Computed values

compound; space group; case; theory; remark; result
CGe₂Si₅; R3m; -; WC; -; DOS near EF (about ±0.4 eV) 0.100 states/eV per atom
Sb₂MnFeO₆; R3; -; DFT-PBEsol; "not the ground state; doubtful"; "DOS near EF (about ±0.4 eV) 0.372 states/eV per atom; spin polarization around the Fermi energy -87.39 %"
MoNb₂N₃; P-6m2; boron substituting for nitrogen (next to 3 Mo and 3 Nb), 1 in 12; DFT-PBEsol; -; DOS near EF (about ±0.4 eV) 0.191 states/eV per atom
MAX-phase GaTi₂C; -; lead substituting for gallium, 1 in 8; DFT-PBEsol; -; DOS near EF (about ±0.4 eV) 0.358 states/eV per atom